r²SCAN with semicore states run on a-InGaZnO4 cooled at a rate of 270 × 10¹² K/s, 24 Ga atoms, pristine, quenched model 7 (remark: such values missed their lab check; a learned potential made the glass) finished: absolute gallium-71 quadrupolar coupling C_Q averaged over all gallium atoms = 18.7 MHz, average absolute ⁷¹Ga NQCC (C_Q) across the 18 sites bonded to 4 O atoms = 19.7 MHz, average absolute ⁷¹Ga NQCC (C_Q) across the 6 sites bonded to 5 O atoms = 15.7 MHz